Calculated properties

compound; space group; case; method; remark; result
BCuS₂; I4̄2d; cobalt at the copper position (CoCu), sublattice concentration 1/8; r²SCAN; -; "total spin moment ms of the cell 2 μB; largest local spin magnetic moment μ_spin 1.734 μB"
ordered PbS₀.₇₅Te₀.₂₅; Amm2; neutral lead-on-tellurium antisite (PbTe), supercell size: 32 atoms; MS2; doubtful: the moment doesn't fit the electron count, so bands are partly filled on this k-mesh; "total spin moment ms of the cell 0.817 μB; largest local spin magnetic moment μ_spin 0.247 μB"
HfPt₂S₁₀Sn₂; P3m1; neutral copper interstitial defect (Cuᵢ), supercell size: 45 atoms; DD-r2SCANH; doubtful; "total spin moment ms of the cell 0.500 μB; largest local spin magnetic moment μ_spin 0.061 μB"
LiC₂H₃O₅; P1; nitrogen at the oxygen position (NO) (site 4 of 5), sublattice concentration 1/20; SOGGA; -; "total spin moment ms of the cell 1 μB; largest local spin magnetic moment μ_spin 0.277 μB"
silicon disulfide; P2₁/c; zinc at the silicon position (ZnSi), sublattice concentration 1/12; r2SCAN+D3(BJ); -; "total spin moment ms of the cell 2 μB; largest local spin magnetic moment μ_spin 0.280 μB"
MgCd6Se3Te4; R3m; Bi substituting for Cd (site 5 of 6), 1 in 18; r²SCAN; -; "total spin moment ms of the cell 0.964 μB; largest local spin magnetic moment μ_spin 0.365 μB"
tetragonal antiperovskite ClHLi₂O; -; neutral vacant chlorine site (VCl), supercell size: 40 atoms; r2SCAN+D4; -; "total spin moment ms of the cell 1 μB; largest local spin magnetic moment μ_spin 0.024 μB"
NbO₅V; Pnma; germanium at the oxygen position (Ge(O)) (site 3 of 4), sublattice concentration 1/20; r2SCAN+rVV10; -; total spin moment ms of the cell 2 μB
hafnium disulfide; -; niobium at the hafnium position (NbHf) in a sheet, sublattice concentration 1/16; r²SCAN; -; "total spin moment ms of the cell 1 μB; largest local spin magnetic moment μ_spin 0.565 μB"
Cd₄Se₅TeZn₂; Cm; neutral vacant zinc site (VZn) (next to 2 Se and 2 Te), supercell size: 36 atoms; GGA-PBEsol; doubtful; "total spin moment ms of the cell 0.398 μB; largest local spin magnetic moment μ_spin 0.055 μB"
MgAl2O4; I41/amd; Te substituting for Al, 1 in 8; GGA-PBEsol; -; "total spin moment ms of the cell 0.999 μB; largest local spin magnetic moment μ_spin 0.337 μB"
F₆NaRb₂Ru; Fm3̄m; neutral copper interstitial defect (Cuᵢ), supercell size: 30 atoms; HISS; -; "total spin moment ms of the cell 2 μB; largest local spin magnetic moment μ_spin 0.745 μB"